At the rev-vdW-DF2 level, CeRuSbO (No. 129) (constrained to the CeRuAsO lattice) shows a density of states within about 0.2 eV of the Fermi level of 1.275 states/eV per atom, a spin polarisation near the Fermi level of 37.37 % and a largest spin moment on one atom of 0.458 μB.
According to SCAN, V3Fe (Pm-3n) (remark: doubtful) has a density of states within about 0.2 eV of the Fermi level of 0.734 states/eV per atom.